| compound | symmetry | system | theory | theoretical smallest direct gap [eV] |
|---|---|---|---|---|
| ScAlN2 | P4/mmm | (110) surface, 12.9 Å film | HSE06 | 2.363 |